orthorhombic sodium copper arsenide Na2CuAs (Cmcm, No. 63)
functional: DFT-PBEsol
remark: without LO-TO splitting
highest-frequency Γ mode without LO–TO splitting: 298 cm-1